Computed values

At the r2SCAN+rVV10 level, SnCu4Te4 in P-1, no. 2 shows a net magnetic moment μ of 0.00 μB per atom. At the r2SCAN level, AlFe4VTa2 in P4/mmm, no. 123 shows a formation enthalpy of -0.12 eV/atom.